Calculated properties

tetragonal PdNiInSb (space group No. 99)
functional: LDA
density of states within about 0.2 eV of the Fermi level: 0.403 states/eV per atom
mean Fermi velocity: 5.521 10⁵ m/s

tetragonal Ga<sub>2</sub>B<sub>3</sub>N<sub>3</sub>P<sub>2</sub> (space group No. 119)
functional: LDA
density of states within about 0.2 eV of the Fermi level: 0.267 states/eV per atom